First-principles data

tetragonal Li2MgCdSb2 (P-4m2, #115) was studied in PBEsol, where its V/N equals 24.0 A^3/atom.
monoclinic Nb3VO10 (Pm, #6) was studied in r2SCAN+rVV10 (remark: doubtful: it includes the strain energy of another functional's geometry), where its ΔHf equals -2.84 eV/atom.
Within HSE06, orthorhombic ordered TaSi0.5Ge0.5 (Amm2, #38) is found to have a theoretical band gap of 0.00 eV.
orthorhombic HfTi2Si6 (C222, #21) was studied in PBEsol, where its elastic Debye temperature θD equals 611.5 K.